First-principles data

Calculations on a surface N atom (bonded to 3 Si, and to Si of the adsorbate; 0.1 Å below the adsorbate-free surface's top heavy atom) beside intact adsorbed SiH(NMe2)3 on bare (0001)-oriented β-Si3N4 surface (surface concentration Γ = 0.67 nm⁻²) with r²SCAN on r²SCAN+rVV10 geometries (remark: the surface is metastable, as it has a lower form; at best metastable, as a reacted form is lower) yield a ground-state Bader charge of N of -2.32 e and a net Bader charge of the core-ionized nitrogen atom, core-hole charge included of -1.76 e.